Calculated properties

r2SCAN gives BaSrCaRuO6 (space group F-43m, cubic) (remark: not the ground state) a N(E) within ~0.4 eV of EF of 0.325 states/eV per atom, a spin polarisation in the vicinity of the Fermi level of 96.56 %, a Hill shear modulus of 36.38 GPa, a modulus of elasticity (Hill average) of 99.49 GPa, a maximum atom-resolved spin moment of 1.206 Bohr magnetons and a ν (Hill average) of 0.367.

vdW-DF-cx gives potassium incorporated on the barium sublattice in Ba2Au4Ga3Sb (space group C222, orthorhombic) (substitution level 1/6) a N(E) within ~0.4 eV of EF of 0.443 states/eV per atom.